{"compound": "Ba4GaSbO8", "space_group": "Cmmm", "system": "Ga and Sb on each other's sites, charge: 0", "method": "r2SCAN", "formation energy of a pair of neighbouring anti-site defects [eV]": 0.52}
{"compound": "monoclinic HfO2", "space_group": "P21/c", "system": "C on O's site, site 4e at 0.43 0.17 0.66", "method": "r²SCAN with HSE06 band edges", "number of singly occupied orbitals in the -2 charge state": 0.00}
{"compound": "M-type lutetium orthotantalate (11-1)", "space_group": "C2/c", "system": "terminated by O over Lu, from the bulk band edges", "method": "HSE06", "ionization energy [eV]": 6.57}
{"compound": "red zinc diphosphide (103)", "system": "terminated by P over Zn", "method": "r2SCAN", "surface relaxation Δz of the outer P atoms (relative to the slab center, outward positive) [Å]": 0.24}